{"compound": "a free-standing (111) film of 5 cation layers cut from polar orthorhombic (Pca21) Hf0.5Zr0.5O2", "system": "polar axis c, Hf and Zr in alternate planes, with 1 × (O replaced by 2 F) on each face per 45 Å² cell", "method": "r2SCAN+rVV10", "remark": "not checked against measurements", "mean bond length of F bound to 1 cation (at the polarization's negative face) [Å]": 1.90, "mean Bader charge of F bound to 1 cation (at the polarization's negative face) [e]": -0.68, "average M–F_2c bond length on the negative polar face [Å]": 2.16, "Bader charge averaged over F atoms bound to 2 cations on the face with negative polarization charge [e]": -0.77, "average M–O_2c bond length on the negative polar face [Å]": 1.98, "Bader charge averaged over O atoms bound to 2 cations on the face with negative polarization charge [e]": -1.24}
{"compound": "Pca2_1 HfO2 (010) slab in vacuum (4 cation layers)", "system": "P ∥ c, 2 × (O → 2 F) per face, 26 Å² cell", "method": "r2SCAN+rVV10", "remark": "not checked against measurements; it may have no barrier to the lower form; only metastable", "mean bond length of F bound to 1 cation (at the face with the higher vacuum level) [Å]": 1.87, "mean Bader charge of F bound to 1 cation (at the face with the higher vacuum level) [e]": -0.63, "average bond length of 2-fold coordinated F at the surface with the higher vacuum level [Å]": 2.16, "Bader charge averaged over F atoms bound to 2 cations on the face of higher vacuum level [e]": -0.76, "average bond length of 4-fold coordinated O at the surface with the higher vacuum level [Å]": 2.17, "Bader charge averaged over O atoms bound to 4 cations on the face of higher vacuum level [e]": -1.33}
{"compound": "isolated slab with 8 metal-atom layers built from bulk P21/c ZrO2 in the (011) orientation", "system": "3 HF adsorbed on each surface per 38 Å² cell", "method": "r2SCAN+rVV10", "remark": "not checked against measurements", "bond length averaged over surface fluorine atoms attached to 1 cation [Å]": 1.98, "avg. Bader charge of surface F (1-fold cation-coordinated) [e]": -0.74, "mean bond length of surface fluorine with 2 cation neighbours [Å]": 2.14, "average Bader charge of surface F_2c [e]": -0.77, "mean bond length of surface oxygen with 3 cation neighbours [Å]": 2.09, "average Bader charge of surface O_3c [e]": -1.31}
{"compound": "cubic MgO (100) slab model (rock salt, Fm-3m, 8 cation layers, no substrate)", "system": "2×2 surface unit cell, area 35 Å², HF adsorbed on both sides, 2 on each", "method": "r2SCAN+rVV10", "remark": "not checked against measurements", "bond length averaged over surface fluorine atoms attached to 1 cation [Å]": 1.89, "avg. Bader charge of surface F (1-fold cation-coordinated) [e]": -0.85, "mean bond length of surface fluorine with 5 cation neighbours [Å]": 2.16, "average Bader charge of surface F_5c [e]": -0.92, "mean bond length of surface oxygen with 5 cation neighbours [Å]": 2.07, "average Bader charge of surface O_5c [e]": -1.65}